amorphous-phase InGaZnO4, O atom (bonded to 1 In, 1 Ga and 1 Zn at 1.84 to 2.13 Å) (the higher in coupling of 2 such), defect-free, quenched sample 5; r2SCAN (remark: such values missed their lab check; a learned potential made the glass); quadrupole coupling C_Q of ¹⁷O: 3.95 MHz; field-gradient asymmetry η: 0.55
amorphous In-Ga-Zn oxide (In:Ga:Zn = 1:3:2), O atom (bonded to 2 Ga and 1 Zn; to 3 Ga and 1 Zn without the defect; 3.53 Å from the defect) at interstitial H (charge -1; as a hydroxyl; nearest metals Zn at 2.4 Å, In at 2.7 Å, Ga at 2.7 Å, Zn at 2.7 Å and In at 2.8 Å); HSE06 on r2SCAN geometries (remark: such values missed their lab check; a learned potential made the glass; metals trap two of the electrons, and in HSE06 such forms are almost never as stable as charge +1; includes a lasting rearrangement of the glass); quadrupole coupling C_Q of ¹⁷O: -3.92 MHz
amorphous multicomponent oxide with In, Ga and Zn cations in a mole ratio of 2:1:2, O atom (bonded to 2 In, 1 Ga and 1 Zn; 3.04 Å from the defect) at an O vacancy (charge 0; the missing O was bonded to 3 In and 1 Ga; nearest metals Ga at 1.6 Å, In at 1.9 Å, In at 2.4 Å, In at 2.4 Å and Ga at 3.5 Å); LAK on r2SCAN geometries (remark: such values missed their lab check; a learned potential made the glass); quadrupole coupling C_Q of ¹⁷O: 2.81 MHz
amorphous multicomponent oxide with In, Ga and Zn cations in a mole ratio of 1:1:4, O atom (of a hydroxyl; neighbours Zn at 2.06 Å (which has 5 O), In at 2.12 Å (6 O); H at 0.971 Å; 0.97 Å from the defect) at interstitial H (charge -1; as a hydroxyl; nearest metals In at 2.4 Å, Zn at 2.5 Å, In at 2.6 Å, Zn at 2.6 Å and Ga at 3.5 Å); HSE06 on r2SCAN geometries (remark: such values missed their lab check; a learned potential made the glass; it may ionize in a larger cell; metals trap two of the electrons, and in HSE06 such forms are almost never as stable as charge +1); quadrupole coupling C_Q of ¹⁷O: -6.16 MHz; field-gradient asymmetry η: 0.65
amorphous multicomponent oxide with In, Ga and Zn cations in a mole ratio of 3:1:2, O atom (bonded to 2 In and 1 Zn at 1.99 to 2.07 Å), defect-free, quenched sample 6; HSE06 on r2SCAN geometries (remark: such values missed their lab check; a learned potential made the glass); quadrupole coupling C_Q of ¹⁷O: -4.72 MHz
amorphous multicomponent oxide with In, Ga and Zn cations in a mole ratio of 10:1:1, O atom (bonded to 4 In at 2.12 to 2.24 Å), defect-free, quenched sample 1; LAK on r2SCAN geometries (remark: such values missed their lab check; a learned potential made the glass); quadrupole coupling C_Q of ¹⁷O: -1.66 MHz
amorphous multicomponent oxide with In, Ga and Zn cations in a mole ratio of 5:1:6, O atom (bonded to 2 In and 2 Zn; 2.83 Å from the defect) at an O vacancy (charge 0; the missing O was bonded to 1 In, 1 Ga and 2 Zn; nearest metals Ga at 1.7 Å, In at 1.8 Å, Zn at 1.9 Å, Zn at 2.8 Å and Zn at 2.9 Å); r2SCAN (remark: such values missed their lab check; a learned potential made the glass); quadrupole coupling C_Q of ¹⁷O: 2.18 MHz; field-gradient asymmetry η: 0.77
amorphous multicomponent oxide with In, Ga and Zn cations in a mole ratio of 1:1:2, O atom (bonded to 3 In and 1 Zn; 2.79 Å from the defect) at an O vacancy holding two H (charge +2; as one H on metal and a hydroxyl; the missing O was bonded to 3 In and 1 Zn; nearest metals Zn at 1.9 Å, In at 2.0 Å, In at 2.3 Å, In at 2.9 Å and Zn at 3.7 Å); r2SCAN (remark: such values missed their lab check; a learned potential made the glass); quadrupole coupling C_Q of ¹⁷O: 3.13 MHz; field-gradient asymmetry η: 0.42
amorphous multicomponent oxide with In, Ga and Zn cations in a mole ratio of 5:1:3, O atom (bonded to 3 In and 1 Zn; 2.75 Å from the defect) at an O vacancy holding two H (charge +2; as one H on metal and a hydroxyl; the missing O was bonded to 2 In and 1 Zn; nearest metals In at 2.0 Å, In at 2.1 Å, Zn at 2.3 Å, In at 3.2 Å and Zn at 3.3 Å); HSE06 on r2SCAN geometries (remark: such values missed their lab check; a learned potential made the glass); quadrupole coupling C_Q of ¹⁷O: -1.84 MHz
Ga-Zn-O in the amorphous phase (Ga:Zn at. ratio 1:2), O atom (bonded to 2 Ga and 2 Zn; 3.71 Å from the defect) at an O vacancy (charge +2; the missing O was bonded to 4 Zn; nearest metals Zn at 2.2 Å, Zn at 2.6 Å, Zn at 3.0 Å, Ga at 3.1 Å and Zn at 3.2 Å); LAK on r2SCAN geometries (remark: such values missed their lab check; a learned potential made the glass); quadrupole coupling C_Q of ¹⁷O: 1.81 MHz
amorphous In2O3, O atom (bonded to 4 In; 2.75 Å from the defect) at an O vacancy holding two H (charge 0; as two H on metals; the missing O was bonded to 4 In; nearest metals In at 2.1 Å, In at 2.4 Å, In at 2.7 Å, In at 2.8 Å and In at 3.5 Å); LAK on r2SCAN geometries (remark: such values missed their lab check; a learned potential made the glass; includes a lasting rearrangement of the glass); quadrupole coupling C_Q of ¹⁷O: 3.57 MHz
amorphous multicomponent oxide with In, Ga and Zn cations in a mole ratio of 2:1:1, O atom (bonded to 2 Ga and 1 Zn at 1.83 to 1.93 Å), defect-free, quenched sample 6; LAK on r2SCAN geometries (remark: such values missed their lab check; a learned potential made the glass); quadrupole coupling C_Q of ¹⁷O: 6.13 MHz
In-Ga-O in the amorphous phase (In:Ga at. ratio 3:1), O atom (neighbours Ga at 1.82 Å (which has 4 O), In at 2.10 Å (6 O), In at 2.21 Å (6 O); 2.4 Å from the defect) at interstitial H (charge -1; as H on metal; nearest metals In at 1.8 Å, In at 2.0 Å, Ga at 2.4 Å, In at 2.9 Å and In at 3.5 Å); LAK on r2SCAN geometries (remark: such values missed their lab check; a learned potential made the glass; usually not the lowest form at this charge; includes a lasting rearrangement of the glass); quadrupole coupling C_Q of ¹⁷O: 5.17 MHz; field-gradient asymmetry η: 0.54
In-Zn-O in the amorphous phase (In:Zn at. ratio 1:5), O atom (bonded to 3 In and 2 Zn; to 2 In and 2 Zn without the defect; 2.45 Å from the defect) at interstitial H (charge -1; as H on metal; nearest metals Zn at 1.7 Å, Zn at 1.9 Å, In at 2.5 Å, Zn at 2.6 Å and Zn at 2.7 Å); LAK on r2SCAN geometries (remark: such values missed their lab check; a learned potential made the glass; usually not the lowest form at this charge; the sign means little, as η is near 1); quadrupole coupling C_Q of ¹⁷O: 2.38 MHz
amorphous multicomponent oxide with In, Ga and Zn cations in a mole ratio of 2:3:1, O atom (bonded to 2 In and 1 Zn at 1.85 to 2.14 Å), defect-free, quenched sample 1; HSE06 on r2SCAN geometries (remark: such values missed their lab check; a learned potential made the glass); quadrupole coupling C_Q of ¹⁷O: 3.37 MHz
amorphous multicomponent oxide with In, Ga and Zn cations in a mole ratio of 2:2:1, O atom (bonded to 1 In, 1 Ga and 1 Zn at 1.80 to 2.08 Å), defect-free, quenched sample 4; r2SCAN with semicore states (remark: such values missed their lab check; a learned potential made the glass); quadrupole coupling C_Q of ¹⁷O: 4.76 MHz